First-principles data

Q: What does LDA give for AgAuAl2 (space group P-1) (remark: doubtful: it includes the strain energy of another functional's geometry)?
A: The ΔE_f is -0.28 eV per atom.

Task: estimate the r2SCAN result for the neutral Fe vacancy (V_Fe) in Co4 Fe1 Ga3 (space group R-3m) (32-atom cell) (remark: doubtful).
Answer: DOS near E_F (about ±0.4 eV) 0.530 states/eV per atom, spin polarization near E_F -9.28 %, total spin moment per cell 19.05 Bohr magnetons and maximum spin magnetic moment on a single atom 3.036 Bohr magnetons

Q: What does OFR2 give for a Li-for-Cu substitution (Li_Cu) in Al3 Cu2 (space group P-3m1) (1 in 12)?
A: The DOS near E_F (about ±0.4 eV) is 0.270 states/eV per atom.

Task: estimate the optPBE-vdW result for a Mg-for-Hf substitution (Mg_Hf) in Hf2 S1 (space group P6_3/mmc) (1 in 16).
Answer: DOS near E_F (about ±0.4 eV) 0.361 states/eV per atom